{"compound": "tetragonal ordered ZrSn0.5Ge0.5O4", "space_group": "#121", "method": "MACE-MPA-0+D3(BJ) (machine-learned potential)", "elastic constant C44 [GPa]": 47.59, "highest zone-centre vibration of the computed cell [cm⁻¹]": 712.9, "Poisson's ratio (Hill average)": 0.347, "longitudinal speed of sound in a polycrystal [km/s]": 7.083, "transverse speed of sound in a polycrystal [km/s]": 3.426, "elastic Debye temperature [K]": 514.1}
{"compound": "rhombohedral Fe3Ni4", "space_group": "#160", "method": "SevenNet-l3i5 (machine-learned potential)", "elastic constant C44 [GPa]": 65.68}